Computed values

DFT-PBEsol predicts that a neutral Sc vacancy in ScTiCu4Al2 (space group P4/mmm) (32-atom cell, from the pure elements) has an E_form of 2.76 eV.